Crystal  Case  Method  Remark  Surface-normal component of the infrared intensity per cell [km/mol]
clean Si(100)-p(2×2) with buckled dimers  band of the symmetric C-H stretch of CH2 bonded to C and N (the higher in wavenumber of 2 such; one mode per cell) at the reacting site after the step Hf(NEtMe)4 → Hf(NEtMe)3* + NEtMe*, slab model with a cell area of 1.2 nm²  r²SCAN+rVV10  not checked against measurements; this method's intensities are noisy on Si and Ge, and weak ones by twofold or more; the product may have lower forms  0.3